RbSbAs$_{2}$O$_{8}$ (space group R$\bar{3}$) was studied in r²SCAN + spin-orbit coupling, where its valence spin splitting equals 0.00 meV, its valence spin splitting coefficient α equals 0.00 eV Å, its conduction spin splitting equals 0.00 meV and its conduction spin splitting coefficient α equals 0.00 eV Å.
Within r²SCAN + spin-orbit coupling, ZnScInF6 (space group P312) is found to have a valence spin splitting of 0.00 meV and a conduction spin splitting of 0.00 meV.
Ca$_{2}$VO$_{7}$As (space group Cm) was studied in r²SCAN + spin-orbit coupling, where its valence spin splitting equals 0.00 meV and its conduction spin splitting equals 0.00 meV.
Within r²SCAN + spin-orbit coupling, AlHgAgF$_{6}$ (space group P$\bar{3}$1c) is found to have a valence spin splitting of 0.00 meV, a valence spin splitting coefficient α of 0.00 eV Å, a conduction spin splitting of 0.00 meV and a conduction spin splitting coefficient α of 0.00 eV Å.
In$_{2}$TlKBr$_{4}$ (space group P2/m) was studied in r²SCAN + spin-orbit coupling, where its valence spin splitting equals 0.00 meV, its valence spin splitting coefficient α equals 0.00 eV Å, its conduction spin splitting equals 0.00 meV and its conduction spin splitting coefficient α equals 0.00 eV Å.
CsRb2Tl3Br6 (space group C2/m) was studied in r²SCAN + spin-orbit coupling, where its valence spin splitting equals 0.00 meV, its valence spin splitting coefficient α equals 0.00 eV Å, its conduction spin splitting equals 0.00 meV and its conduction spin splitting coefficient α equals 0.00 eV Å.
Cu$_{4}$Na$_{2}$S$_{3}$ (space group C2/m) was studied in r²SCAN + spin-orbit coupling, where its valence spin splitting equals 0.00 meV, its valence spin splitting coefficient α equals 0.00 eV Å, its conduction spin splitting equals 0.00 meV and its conduction spin splitting coefficient α equals 0.00 eV Å.
Ca$_{2}$Cs$_{3}$At$_{2}$Cl$_{5}$ (space group I4/mmm) was studied in r²SCAN + spin-orbit coupling, where its valence spin splitting equals 0.00 meV, its valence spin splitting coefficient α equals 0.00 eV Å, its conduction spin splitting equals 0.00 meV and its conduction spin splitting coefficient α equals 0.00 eV Å.